DFT results

When Cl2 I1 N1 Zn3 [No. 6] is calculated with DFT (LDA) (remark: doubtful: it includes the strain energy of another functional's geometry), the E_f is -0.8 eV/atom.
We ran r2SCAN+rVV10 on Br1 H1 Se1 Tl2 [No. 11] and found that its calculated smallest direct gap is 1.884 eV.
When BeZn3Se4 [Pm] (+0.8% biaxial strain in the (010) plane) is calculated with DFT-PBEsol, the volume per atom is 21 Å3/atom.
When O12 Pb1 Sr4 Zr3 [No. 2] is calculated with SevenNet-0 (machine-learned potential), the vt (polycrystal) is 3.464 km s⁻¹ and the Debye characteristic temperature from elastic data is 470.8 K.